Calculated properties

formula & symmetry & system & method & work function [eV] \\
\hline
Lu$_{5}$Pb$_{3}$ & P6$_{3}$/mcm & (11-22)-oriented surface & DFT (r2SCAN) & 3.60 \\
Ni3C & R-3c & (11-26) surface, no spin & DFT (r2SCAN) & 4.84 \\
La2MgIn8 & P4/mmm & (112) surface & DFT (r2SCAN) & 3.64 \\
Y$_{4}$Pd$_{2}$InGe$_{4}$ & C2/m & (401)-oriented surface & DFT (r2SCAN) & 3.63 \\
BaZnSb$_{2}$ & I4/mmm & (105)-oriented surface & DFT (r2SCAN) & 3.47 \\
Y$_{5}$Si$_{3}$C & P6$_{3}$/mcm & (0001)-oriented surface & DFT (r2SCAN) & 2.47 \\
Mn5Co6Al & Cmmm & (100) surface & DFT (r2SCAN) & 4.45 \\
LuGe$_{2}$ & Cmcm & (111)-oriented surface & DFT (r2SCAN) & 4.02 \\
Sb$_{2}$AsTe & R-3m & (11-23)-oriented surface & r2SCAN+rVV10 & 4.37 \\
PrNi$_{2}$Sn$_{2}$ & I4/mmm & (116)-oriented surface, NSP calculation & r2SCAN+rVV10 & 4.02 \\
TaFeGe & Pnma & (112)-oriented surface & DFT (r2SCAN) & 4.53 \\
YPtGa$_{5}$ & P4/mmm & (102)-oriented surface & DFT (r2SCAN) & 4.13 \\
Rh$_{4}$Zn$_{3}$Sb & I4/mmm & (116)-oriented surface & DFT (r2SCAN) & 4.58 \\
Pr$_{3}$GaTe$_{2}$ & C2/m & (131)-oriented surface & r2SCAN+rVV10 & 3.52 \\
Mn$_{8}$Rh & I4/mmm & (001)-oriented surface & DFT (r2SCAN) & 3.64 \\
Pd$_{5}$Al$_{3}$ & Pbam & (010)-oriented surface & DFT (r2SCAN) & 4.39 \\